Simulation summary

vdW-DF2 run on chalcopyrite InGaP₂ in I4̄2d, No. 122, (110) surface plane, 6.0 Å film (remark: doubtful: it includes the strain energy of another functional's geometry) finished: surface energy = 0.68 J/m²
PBE run on PtSeTe in P3m1, neutral Pt-on-Te antisite, 27-atom cell finished: mean outward shift of the defect site's first shell of neighbours = -0.197 Å, largest shift of a host atom = 0.426 Å